DFT results

The recoil ejection of F from the surface of fluorinated m-ZrO$_{2}$(-111) slab with F coverage of 18.0 nm⁻² (8.146 eV F recoil perpendicular to and away from the surface, site 0.86 Å below the outermost atom, 2 F–Zr surface bonds, cell area 1.33 nm², 0 K, one run) was studied in r2SCAN molecular dynamics, where its F height change z(6.07 fs) − z(0) equals 0.54 Å, its F height change z(12.95 fs) − z(0) equals 1.07 Å, its F height change z(19.68 fs) − z(0) equals 1.51 Å, its F height change z(29.31 fs) − z(0) equals 2.04 Å, its F height change z(40.81 fs) − z(0) equals 2.56 Å and its F height change z(53.88 fs) − z(0) equals 3.08 Å.